First-principles data

Nb7Rh (R-3m)
functional: r2SCAN
Fermi-level DOS projected onto Nb 4d orbitals (per eV per Nb atom): 0.66
Fermi-level DOS projected onto Rh 4d orbitals (per eV per Rh atom): 0.35

La4Co3RuO12 (P-1)
functional: r²SCAN+U
opposite-spin valence band edge below the VBM: 0.05 eV
spin splitting between the conduction band edges: 1.23 eV

Sr3Ca3Au4 (Amm2)
functional: r2SCAN
bare intraband plasma frequency ħω_p: 2.89 eV
minimum unscreened ħω_p over polarizations: 2.70 eV
lowest plasmon energy: 8.08 eV
−ε1/ε2 at 633 nm: 1.1
percentage of solar radiation absorbed by an opaque slab: 33 %
visible light transmission (VLT) through a 10 nm film: 48 %

Ca4HfTa3N8 (R-3m)
functional: r2SCAN
density of states at the Fermi level with spin-orbit coupling: 0.26 per eV per atom
atomisation energy per atom including spin-orbit effects: 6.23 eV/atom

CuVF6 (P-1)
functional: r2SCAN
hole effective mass mh* at 3° from [001]: 3.3 mₑ
hole effective mass at 15° from the a axis: 12 mₑ
hole effective mass mh* at 15° from the b* axis: 15 mₑ

Ta3As (I-4)
functional: r2SCAN
mean Bader basin volume V_Bader of Ta: 16.6 Å³
mean Bader basin volume V_Bader of As: 18.7 Å³

V5Ru (Cmmm)
functional: r2SCAN
total magnetic moment per atom: 0.05 μB per atom

Ti6IrCu (I4/mmm)
functional: r2SCAN
Fermi-level DOS projected onto Ti 3d orbitals (per eV per Ti atom): 1.03
Fermi-level DOS projected onto Ir 5d orbitals (per eV per Ir atom): 0.23
Fermi-level DOS projected onto Cu 3d orbitals (per eV per Cu atom): 0.063

V5Pt (C2/m)
functional: r2SCAN
CIELAB lightness: 81
CIELAB a*: 4
b* value: 3
chroma in the CIE L*a*b* colour space: 4

CuCoBrCl3 (P1)
functional: r²SCAN+U+rVV10
hole effective mass at 5° from the c* axis: 1.8 mₑ
effective hole mass along a direction 7 degrees from the crystallographic b axis: 5.2 mₑ
hole effective mass at 8° from the a axis: 6.0 mₑ

LaYCuSi3 (Fmmm)
functional: r2SCAN
spectral reflectance R(λ) at 450 nm: 45 %
spectral reflectance R(λ) at 550 nm: 45 %
spectral reflectance R(λ) at 633 nm: 56 %
spectral reflectance R(λ) at 650 nm: 57 %

Co3B7O13I (R3c)
functional: r²SCAN+U
Néel temperature: 15 K
magnetic transition temperature (MFA): 32 K
Weiss temperature: -36 K
experimental value: Co3B7O13I (F-43c): Néel temperature = 38 K

Y3Ni7B2 (P63/mmc)
functional: r2SCAN
formation energy: -0.48 eV/atom

NaHg2TcO4 (I-4m2)
functional: r²SCAN+SOC
energy separation of the spin-split valence bands: 0.00 meV
conduction-band spin splitting: 6 meV

AgZn4Ga5 (C2/m)
functional: r2SCAN
occupation n_4p per Ga atom: 2.3
band center ε_4p − EF of occupied Ga states: -4.13 eV

Mo4Mn2Zn3C3 (C2/c)
functional: r2SCAN
theoretical band gap: 0.00 eV

SrAu7In2Si2 (C2/m)
functional: r2SCAN
absolute value of eQV_zz/h at the indium nucleus: 304 MHz
highest pure quadrupole resonance frequency of indium: 50.6 MHz
principal component of the electric field gradient at the silicon site: 1.99 ×10²¹ V/m²
electric field gradient asymmetry η at the silicon nucleus: 0.28

C16H10 (P21/c)
functional: r²SCAN+rVV10
pressure coefficient of the band gap dE_g/dP: -172 meV/GPa
theoretical slope of Eg versus the natural logarithm of volume: 1.68 eV
theoretical V(∂Eg^dir/∂V): 1.73 eV
bulk modulus (K): 9.7 GPa

corundum-type In2S3
functional: r²SCAN+SOC
energy separation of the spin-split valence bands: 0.00 meV
spin-splitting parameter α of the valence band: 0.00 eV Å
conduction-band spin splitting: 0.00 meV
spin-splitting strength α in the conduction band: 0.00 eV Å

BiMg2FeO6 (R3)
functional: r²SCAN+U
electron DOS mass mde: 0.51 mₑ
conduction-band effective DOS at 300 K: 9.1e+18 cm^-3
gap to the next-higher conduction band in the same spin channel: 0.53 eV
mh*: 3.6 mₑ
valence band DOS mass: 5.3 mₑ
effective density of states in the valence band at 300 K: 3.1e+20 cm^-3

Ga2TeS2 (Cc)
functional: r2SCAN
electron effective mass me* at 3° from the (001) normal: 0.17 mₑ
effective electron mass at 3° to the a direction: 0.30 mₑ
me*[010]: 0.32 mₑ

C6H14ClEuN10O7 (P-1)
functional: r²SCAN+rVV10
occupation n_3p per Cl atom: 5.6
occupied Cl 3p band centre relative to the VBM: -1.32 eV

C16H14Cl2N4OZn (P-1)
functional: r²SCAN+rVV10
occupation n_3d per Zn atom: 10
occupied Zn 3d band centre relative to the VBM: -5.46 eV
occupation n_2p per C atom: 2.8
occupied C 2p band centre relative to the VBM: -4.87 eV
occupation n_2p per O atom: 4.2
occupied O 2p band centre relative to the VBM: -4.69 eV

Ba8In2Sn (Immm)
functional: r2SCAN
density of states at the Fermi level with spin-orbit coupling: 0.46 per eV per atom

Fe2Pd8Bi (C2/m)
functional: r2SCAN
remark: metallic, and in good metals electrons carry most of the heat
B/G ratio: 3.66
longitudinal wave velocity: 4.31 km/s
shear sound velocity: 1.93 km/s
average elastic wave velocity vm: 2.18 km/s
Debye temperature (ΘD): 260 K
theoretical minimum κL: 0.73 W m⁻¹ K⁻¹

ZrIrZn (Cmcm)
functional: r2SCAN
mean Bader effective charge QB of Zr: 1.73 e
mean Bader effective charge QB of Ir: -1.84 e
mean Bader effective charge QB of Zn: 0.11 e

Mg3Ir5B2 (P4/mbm)
functional: r2SCAN
volume per atom: 13.2 Å³ per atom

CaY2HfN4 (P2/m)
functional: r2SCAN
Fermi-level DOS projected onto Ca 3d orbitals (per eV per Ca atom): 0.002
Fermi-level DOS projected onto Y 4d orbitals (per eV per Y atom): 0.004
Fermi-level DOS projected onto Hf 5d orbitals (per eV per Hf atom): 0.006
Fermi-level DOS projected onto N 2p orbitals (per eV per N atom): 0.012

ThNb3O9 (P21/m)
functional: r2SCAN
total magnetic moment per atom: 0.08 μB per atom

NbVIr2Ge2 (Pm)
functional: r2SCAN
pressure coefficient of the band gap dE_g/dP: -3.8 meV/GPa
theoretical slope of Eg versus the natural logarithm of volume: 0.77 eV
theoretical V(∂Eg^dir/∂V): 0.67 eV
bulk modulus (K): 204 GPa

Na3LiAg4F8 (C2/m)
functional: r2SCAN
electron band mass: 0.64 mₑ

HfTi2Ni9 (P4/mmm)
functional: r2SCAN
ε′(633 nm): 4.6
dielectric loss factor ε″ at 633 nm wavelength: 56